According to vdW-DF-cx, V2RuPt intermetallic (No. 47) (superlattice, 1/1 stacking) has a density of states within about 0.4 eV of the Fermi energy of 1.184 states/eV per atom.